orthorhombic Y3LuZr2P6 (Amm2, no. 38) by rev-vdW-DF2 → calculated band gap 0.00 eV
trigonal BaVPO6 (P312, no. 149), at the lattice parameters of BaVAsO6 by r²SCAN → calculated band gap 1.54 eV